compound, space group, method, remark, relative total energy (Imm2 phase taken as zero) [meV/atom]
MgZn2O3, P-3m1, LAK, doubtful: it includes the strain energy of another functional's geometry, 71.41
copper germanium selenide, Cmc21, HSE06, doubtful: it includes the strain energy of another functional's geometry, 3.24